DFT results

GGA-PBEsol gives a neutral Ti-site vacancy in trigonal Ti2Al2BaO8 (space group #147) (26 atoms per supercell, pure elements as reference) a defect formation enthalpy ΔHf of 16.23 eV.